We ran HSE06 on r²SCAN+rVV10 geometries on perovskite CaTiO3 with 4 La for Ca and 4 Sc for Ti in 8 formula units (one quasi-random cell, stress-free) (remark: not checked against measurements; the perovskite cell's tilts and polarity may come from its cation order) and found that its energy relative to 0.5 perovskite CaTiO3 + 0.5 perovskite LaScO3 is 67.1 meV per formula unit.